Simulation summary

O vacancy with 2 added H atoms near the monoclinic HfO₂(001)/amorphous SiO₂ interface, 1.5 Å from interface 1, on the monoclinic HfO₂ side by r²SCAN (remark: one site in one model; a lower state of another sort isn't counted; not checked against measurements) → binding energy of 2 H relative to free atoms (positive = bound), in charge state +2 before and after 6.22 eV, binding energy (positive if bound) relative to 2 free H atoms (Fermi level at mid-gap of monoclinic HfO2) 6.22 eV
Si vacancy containing 2 H atoms close to the interface between HfO₂ and the underlying Si(001), 3.1 Å inside the Si from interface 1, where its top (001) surface meets HfO₂ by HSE06 (remark: one site in one model; includes a wider rearrangement of the stack; not checked against measurements) → binding energy of 2 H relative to free atoms (positive = bound), in charge state 0 before and after 5.80 eV
V_As with 2 H added near the interface of Al₂O₃ on Ga-terminated GaAs(001), 1.7 Å into the GaAs from interface 1, its upper cation-terminated (001) face against Al₂O₃ by r²SCAN (remark: one site in one model; the defect moves or rebonds away from this site; includes a wider rearrangement of the stack; the passivant doesn't stay bonded at the defect; its depth differs with its charge; not checked against measurements) → binding energy of 2 H relative to free atoms (positive = bound), in charge state +3 before and after 4.83 eV, binding energy of 2 H relative to free atoms (positive = bound), in charge state +2 before and after 3.87 eV
an O vacancy with added 2 H near the interface of amorphous SiO2 on amorphous InGaZnO4 (model 2), 3.2 Å into the amorphous InGaZnO4 from interface 1 by r²SCAN (remark: one site in one model; the defect moves or rebonds away from this site; a lower state of another sort isn't counted; an unsure charge correction; a lower structure may be missing; the passivant doesn't stay bonded at the defect; not checked against measurements) → binding energy of 2 H relative to free atoms (positive = bound), with the Fermi level at the valence band maximum of amorphous InGaZnO₄ 8.75 eV, total energy gain from adding 2 free H atoms, with the Fermi level in the middle of the gap of amorphous InGaZnO₄ 7.24 eV, total energy gain from adding 2 free H atoms, with the Fermi level at the bottom of the conduction band of amorphous InGaZnO₄ 5.73 eV
a Si vacancy with added 2 H near the interface of SiO2 on the polar faces of 4H-SiC, 0.7 Å into the 4H-SiC from interface 1, the Si face, (0001), of 4H-SiC against SiO2 by r²SCAN (remark: one site in one model; the defect moves or rebonds away from this site; includes a wider rearrangement of the stack; not checked against measurements) → binding energy (positive if bound) relative to 2 free H atoms (Fermi level at mid-gap of 4H-SiC) 7.40 eV